Calculated properties

* Cd2Hg2SSe3 (space group Pm), bromine dopant on a sulfur site, 1-in-4 replacement: PBEsol substitutional energy 0.13 eV
* Al8PAs3Sb4 (space group Pm), neutral Sb vacancy (site 4 of 4), 32-atom cell: r2SCAN+D4 (remark: doubtful) total spin moment ms of the cell 0.333 Bohr magnetons, largest local magnetic moment (spin contribution) 0.044 Bohr magnetons
* Ta6CN5 (space group Amm2): PET-MAD-S 1.6 (machine-learned potential) speed of sound (shear waves, polycrystal) 3.456 km/s, elastic-constant Debye temperature TD 504.8 K
* Zr3TiVAg (space group I4/mmm): AM05 (remark: doubtful: it includes the strain energy of another functional's geometry) E_form 0.05 eV per atom